Computed values

Compound & Symmetry & System & observed & Theory & Remark & Result \\
\hline
MgY$_3$N & Pm-3m & V$_\text{Y}^{0}$, 40-atom supercell & - & DFT-PBEsol & - & density of states within about 0.4 eV of the Fermi energy 0.879 states/eV per atom \\
Sr$_4$IrO$_6$ & R-3c & - & - & BLYP & - & magnetization M 0.09 Bohr magnetons per atom \\
MgCd$_3$Te$_4$ & Amm2 & Bi$_\text{Cd}$ (site 1 of 2), x_Bi = 16.7% & - & B1WC & doubtful: the run may have ended in a false, metastable or unconverged electronic or spin state & computed largest spacing between adjacent energy levels near the Fermi level 0.512 eV; total spin moment per cell 0.500 Bohr magnetons; largest local magnetic moment (spin contribution) 0.171 Bohr magnetons \\
(1 1 0)-oriented Sc$_5$RuAu$_4$ surface & P4/mmm & 9.3 Å slab & - & r2SCAN+SOC & - & density of states within about 0.2 eV of the Fermi energy 0.694 states/eV per atom \\
BaSrGa$_4$O$_8$ & P-31m & Li$_\text{i}^{0}$, 42-atom cell, μ$_i$ = μ$_i$(pure element) & - & vdW-DF3-opt2 & doubtful: it includes the strain energy of another functional's geometry & defect formation enthalpy ΔH$_f$ 0.23 eV \\
MgCd$_2$Hg$_2$Te$_5$ & R3m & - & - & DFT-HSE06 & - & V/N 35.0 Å³ per atom \\
VO$_2$ & I4/m & - & - & DFT (LDA) & - & magnetization M 0.33 Bohr magnetons per atom \\
AgCu$_2$Al$_2$ & P4/mbm & V$_\text{Cu}^{0}$, 40-atom supercell & - & r2SCAN+D4 & - & density of states within about 0.4 eV of the Fermi energy 0.233 states/eV per atom \\
VCrPd$_6$ & P4/mmm & C$_\text{i}^{0}$, 32-atom supercell & - & DFT-r2SCAN & - & density of states within about 0.4 eV of the Fermi energy 0.898 states/eV per atom; spin polarisation near the Fermi level 54.03 %; total spin moment per cell 17.82 Bohr magnetons; largest local magnetic moment (spin contribution) 3.495 Bohr magnetons \\
WMoC & P-3m1 & V$_\text{C}^{0}$, 24-atom supercell & - & DFT-r2SCAN & - & density of states within about 0.4 eV of the Fermi energy 0.452 states/eV per atom \\
chalcopyrite ZnGeN$_2$ & - & V$_\text{N}^{0}$, 32-atom cell, μ$_i$ = μ$_i$(pure element) & - & PBEsol+D3 & doubtful: it includes the strain energy of another functional's geometry & defect formation enthalpy ΔH$_f$ 3.27 eV \\
HfZr$_2$S$_6$ & P-31m & - & - & HSEsol & - & computed minimum vertical band gap 2.407 eV \\
EuAg$_5$ & P6/mmm & La$_\text{Eu}$, substituted fraction x = 1/6 & - & DFT-r2SCAN & - & substitution energy E$_{sub}$ 0.17 eV \\
CoPd$_8$ & I4/mmm & - & - & PBEsol+DMFT & - & highest long-lived on-site d-electron moment in the paramagnetic (PM) phase 1.946 Bohr magnetons; largest unscreened (instantaneous) d-shell local moment 2.030 Bohr magnetons \\
(0 0 1)-oriented BaCuAs surface & P2$_1$3 & 9.9 Å slab & - & DFT (LDA) & doubtful: it includes the strain energy of another functional's geometry & surface formation energy 0.76 J/m^2 \\
(1 1 0)-oriented TiV$_2$Cr surface & P4/mmm & 4.1 Å slab & - & DFT (LDA) & doubtful: it includes the strain energy of another functional's geometry & surface formation energy 2.55 J/m^2 \\
SrCoRuGe$_2$ & I-4m2 & V$_\text{Ge}^{0}$, 25-atom supercell & - & DFT-PBEsol & - & density of states within about 0.4 eV of the Fermi energy 0.610 states/eV per atom \\
SrAu$_3$Zn$_2$ & P6/mmm & Ga$_\text{Zn}$, substituted fraction x = 1/12 & - & DFT-PBEsol & - & density of states within about 0.4 eV of the Fermi energy 0.403 states/eV per atom \\
(11-20)-oriented MgZn$_3$SSe$_3$ surface & P3m1 & 7.9 Å slab & - & DFT-PBEsol & - & electron affinity (EA) 3.63 eV \\
Sr2P & R-3m & (11-20) surface, 4.5 Å film & - & DFT-PBEsol & - & surface formation energy 0.58 J/m^2 \\
CaIrGaSn & Cmc2$_1$ & - & - & PET-OMAD-S (machine-learned potential) & without LO-TO splitting & highest optical phonon frequency at Γ 212 cm⁻¹ \\
SrZn$_2$P$_2$ & P-3m1 & - & - & DFT-HSE06 & - & V/N 20.7 Å³ per atom \\
CdAs$_2$ & I4$_1$22 & Pt$_\text{Cd}$, substituted fraction x = 1/8 & undoped CdAs2 (I4122): band gap = 1.0 eV (approximate value, crystalline) & DD-RSH-CAM & - & computed largest spacing between adjacent energy levels near the Fermi level 0.682 eV; computed occupied-unoccupied gap 0.682 eV \\
GdMnSi & P4/nmm & Ge$_\text{Si}$, substituted fraction x = 1/8 & - & DFT-PBEsol & - & substitution energy E$_{sub}$ 0.16 eV \\